## NiGeO2 in P1
HSE06 results
V/N: 13.0 Å³ per atom

## Cd2Ge2As3P in C2
r2SCAN results
V/N: 24.5 Å³ per atom